Task: estimate the r²SCAN on r²SCAN+rVV10 geometries result for a surface Ir atom (bonded to 9 Ir, and to Si of the adsorbate; 0.1 Å above the adsorbate-free surface's top heavy atom) beside intact adsorbed SiBr4 on clean (111) surface of iridium (surface coverage 0.98 nm⁻²) (remark: at best metastable, as a reacted form is lower).
Answer: ground-state partial charge on Ir from Bader analysis -0.35 e and final-state Bader charge of Ir, including the core-hole charge -0.49 e